| Crystal | Symmetry | Functional | Net moment per magnetic atom with spins free to turn [μB] |
|---|---|---|---|
| NaMnInS3 | Cmcm | r²SCAN | 0.00 |